Computed values

Compound & System & Method & Remark & log10 k_−1 (k_−1 in s⁻¹, reverse step, ZPE-corrected) at 125 °C & log10 k_−1 (k_−1 in s⁻¹, reverse step, ZPE-corrected) at 400 °C \\
\hline
regular O site near the interface between amorphous InGaZnO4 and amorphous SiO2 on top of it, model 2 & 2.1 Å into the amorphous InGaZnO4 from interface 2, total charge +1, reaction: O-H → H on another O, sought towards the channel's middle & HISS + transition-state theory with a kT/h prefactor & one path at one site in one model; an end point may not be fully relaxed; not checked against measurements & -10.7 & -0.8 \\
an O vacancy near the interface of amorphous Al2O3 on amorphous In3GaZn2O8 & 5.2 Å into the amorphous Al2O3 from interface 1, total charge +2, reaction: H in the O vacancy + H on a nearby anion → the vacancy + H2 & HSE06 + transition-state theory with a kT/h prefactor & one path at one site in one model; an end point may not be fully relaxed; may include a change elsewhere in the stack; not checked against measurements & -0.8 & 5.1 \\
Si_3≡Si• centre near the interface of SiO2 on Si0.75Ge0.25(001) strained to Si & 0.8 Å into the Si0.75Ge0.25 from interface 2, total charge +1, reaction: Si-H + H in a bond of the channel → bare Si + H2 & HSE06 + transition-state theory with a kT/h prefactor & one path at one site in one model; the H2 is bound to the site; this method missed its lab check & 8.2 & 10.4 \\
N_2O≡Si dangling bond near the Si(001)/Si4O5N2 interface & 1.9 Å into the amorphous Si4O5N2 from interface 1, total charge +1, reaction: Si-H + H on an anion → bare Si + H2 & HSE06 + transition-state theory with a kT/h prefactor & one path at one site in one model; the bonds that change differ from those named; not checked against measurements & -1.7 & 4.5 \\
Si dangling bond with two Si and one O back bonds near the Si(001)/HfSiO4 interface & 0.6 Å into the Si from interface 2, the lower (001) face of Si against HfSiO4, total charge 0, reaction: Si-H → bare Si + H in a nearby bond & RPBE + transition-state theory with a kT/h prefactor & one path at one site in one model; the products have a lower arrangement; the same calculation in HSE06 missed its lab check & 7.7 & 10.1 \\
O vacancy near the amorphous Al2O3/amorphous InGa3Zn2O8 interface & 2.3 Å into the amorphous InGa3Zn2O8 from interface 2, total charge +1, reaction: H in the O vacancy → the vacancy + H on a nearby anion & r²SCAN + transition-state theory with a kT/h prefactor & one path at one site in one model; the products have a lower arrangement; not checked against measurements & 6.2 & 9.1 \\
three-coordinated Si dangling-bond site (all three neighbours O) near the interface of SiO2 on a Si(001) substrate, interface model 2 & 2.6 Å into the amorphous SiO2 from interface 1, total charge 0, reaction: Si-H + H2O → Si-OH + H2 & r²SCAN + transition-state theory with a kT/h prefactor & one path at one site in one model; the products have a lower arrangement; not checked against measurements & -20.7 & -6.7 \\
a regular O atom near the interface of amorphous HfO2 on amorphous In3GaZn2O8 & 0.4 Å into the amorphous HfO2 from interface 1, total charge +1, reaction: O-H → H on another O, sought towards the channel's middle & r²SCAN + transition-state theory with a kT/h prefactor & one path at one site in one model; not checked against measurements & 9.3 & 11.0 \\
dangling bond on a Ga atom back-bonded to two As and one O, near the interface between Al2O3 and In0.5Ga0.5As(001) terminated by cations & 0.5 Å into the In0.5Ga0.5As from interface 2, the lower cation-terminated (001) face of In0.5Ga0.5As against Al2O3, total charge 0, reaction: Ga• + HCl → Ga-Cl + H & r²SCAN+rVV10 + transition-state theory with a kT/h prefactor & one path at one site in one model; the dangling bond's spin starts on another atom; the released atom ends up bonded, not free; the products have a lower arrangement; not checked against measurements & -0.1 & 5.4 \\
Si₂Ge≡Si• defect at a HfO2/SiO2 dielectric on Si0.75Ge0.25(001) pseudomorphic to Si & 0.4 Å into the Si0.75Ge0.25 from interface 1, the upper (001) face of Si0.75Ge0.25 against SiO2, total charge +1, reaction: Si-H + H in a bond of the channel → bare Si + H2 & HISS + transition-state theory with a kT/h prefactor & one path at one site in one model; the same calculation in HSE06 missed its lab check & 5.5 & 8.8 \\
silicon dangling bond with three carbon back bonds near the interface between SiO2 and the polar surfaces of 4H-SiC & 0.8 Å into the 4H-SiC from interface 1, the Si face, (0001), of 4H-SiC against SiO2, total charge 0, reaction: Si• + HCl → Si-Cl + H & r²SCAN+rVV10 + transition-state theory with a kT/h prefactor & one path at one site in one model; the released atom ends up bonded, not free; not checked against measurements & -15.4 & -3.6 \\
Ga dangling bond back-bonded to three N atoms near the interface of SiO2 on the polar faces of Al0.25Ga0.75N & 0.6 Å into the Al0.25Ga0.75N from interface 1, the metal face, (0001), of Al0.25Ga0.75N against SiO2, total charge 0, reaction: among the atoms of Ga• + HF, a step that breaks O-H and forms O-H & r²SCAN+rVV10 + transition-state theory with a kT/h prefactor & one path at one site in one model; a more direct path may be much lower; more than one step, with one saddle converged; not checked against measurements & 8.5 & 10.5 \\
Si₂Ge≡Ge• centre near the SiO2/relaxed Si0.5Ge0.5(001) interface & 0.5 Å into the Si0.5Ge0.5 from interface 2, total charge 0, reaction: Ge• + H2 → Ge-H + H & r²SCAN + transition-state theory with a kT/h prefactor & one path at one site in one model; the released atom ends up bonded, not free; the same calculation in HSE06 missed its lab check & 2.4 & 6.9 \\
regular Al-O bond near the interface of amorphous Al2O3 on β-Ga2O3(-201) & 1.7 Å into the amorphous Al2O3 from interface 1, total charge 0, reaction: among the atoms of Al-O + H2, a step that breaks Al-O and forms Al-H & HISS + transition-state theory with a kT/h prefactor & one path at one site in one model; a more direct path may be much lower; an end point may not be fully relaxed; not checked against measurements & 7.5 & 10.0 \\
Si₂Ge≡Ge• centre near the SiO2/relaxed Si0.25Ge0.75(001) interface & 0.9 Å into the Si0.25Ge0.75 from interface 1, total charge +1, reaction: Ge-H + H on an anion → bare Ge + H2 & HISS + transition-state theory with a kT/h prefactor & one path at one site in one model; the same calculation in HSE06 missed its lab check & 6.4 & 9.3 \\
O vacancy near the amorphous Al2O3/amorphous InGaZn4O7 interface & 2.6 Å into the amorphous InGaZn4O7 from interface 2, total charge +1, reaction: H in the O vacancy → the vacancy + H on a nearby anion & HISS + transition-state theory with a kT/h prefactor & one path at one site in one model; the products have a lower arrangement; not checked against measurements & 10.4 & 11.6 \\